crystal & system & method & remark & result \\
\hline
reaction Rh(EtCp)(chd)* → Rh(cyclo[C(CHCH3)CHCHCHCH])(chd)* + H* on Rh(100) & chd: 1,3-cyclohexadiene & rev-vdW-DF2 & this method missed its lab check & E$_a$ from the adsorbed reactant 0.27 eV; E$_{TS}$ relative to the gas-phase reactant -1.59 eV \\
the reaction Mo(CH2CHCH2)Cp(CO)2* → MoCp(CO)2* + CH2CHCH2* on Mo(321) precovered with 1.8 CH2CHCH2 per nm² & 1.67 nm² cell & optB88-vdW//rev-vdW-DF2 & the same calculation in rev-vdW-DF2 missed its lab check on clean surfaces' barriers; the layer rearranges into a higher form than its reference, and a lower one may exist; an adsorbate's ring lies on the surface, and has nearly left its metal; the barrier may be far too high, as the path may not begin at the reactant's lowest pose; the search may have missed a lower arrangement of the layer; the saddle is mainly another motion than the bond's breaking & E$_a$ from the adsorbed reactant 0.99 eV \\
the reaction Ru(cyclo[CH2CHCHCHCHCH])(cymene)* → Ru(cymene)* + cyclo[CH2CHCHCHCHCH]* on Ru(10-11) & cymene: p-cymene & RPBE//rev-vdW-DF2 & an adsorbate's ring lies on the surface, and has nearly left its metal; only an estimate, as no saddle converged & E$_a$ from the adsorbed reactant 0.00 eV \\
dissociation of adsorbed Ir(acac)(CO)$_2$ into Ir(acac)(CO)* and CO* on iridium(111) bearing a C$_2$H$_5$ precoverage of 5.0 nm⁻² & 1.61 nm² cell, acac: acetylacetonate & RPBE//rev-vdW-DF2 & the reactant is unbound in this method, so this means little & E$_a$ from the adsorbed reactant 0.25 eV \\